| formula | space group | case | method | volume per atom [A^3/atom] |
|---|---|---|---|---|
| YGe3 | Pm-3m | - | r2SCAN meta-GGA | 19.9 |
| Mo₈CuAg | P-1, #2 | - | r2SCAN meta-GGA | 15.5 |
| SrCaN₄ | C2, #5 | uniaxial strain ε = +1% along [010] | r2SCAN meta-GGA | 14.1 |
| TaNbCo6Al4 | I4/mmm | -0.75% biaxial strain in the (001) plane | r2SCAN+rVV10 | 11.9 |
| Cs₂AgCl₇ | I4/mmm, #139 | - | r2SCAN meta-GGA | 31.2 |
| Co₃NiSi₈ | Pm-3m, #221 | (110) biaxial strain, ε = +1.5% | DFT (PBEsol) | 12.8 |
| TiSnO₄ | I-4m2, #119 | - | SCAN+rVV10 | 12.6 |
| B5N3PAs | Imm2 | at 2 GPa | r2SCAN meta-GGA | 8.3 |